Simulation summary

According to DFT (r2SCAN), GaSnO3 [P-31m] has a volumetric mass density of 5.34 g/cm^3, an energy above the convex hull of competing phases of 147 meV/atom and a cohesive energy E<sub>c</sub> of 4.66 eV/atom.
At the DFT (PBEsol) level, Pa<sub>2</sub>Ir<sub>6</sub>B [Fm-3m, no. 225] shows a ⟨γ⟩_Wulff of 2.304 J/m^2, an area fraction of the dominant facet family in the Wulff shape of 49 %, a Wulff shape flatness of 1, a crystal elongation from the Wulff construction of 1, a sphericity (Wulff construction) of 0.97 and a 5 nm particle formation energy of -0.499 eV/atom.